| crystal | symmetry | case | functional | minimum F-Cu distance [Å] | displacement of F from the ideal lattice site [Å] |
|---|---|---|---|---|---|
| Cu | Fm-3m | W-F pair (W on Cu's site and F on Cu's site), 108-site supercell, 4.11 Å apart, on lattice sites 3.57 Å apart, sharing no host neighbours | r²SCAN | 2.19 | 0.54 |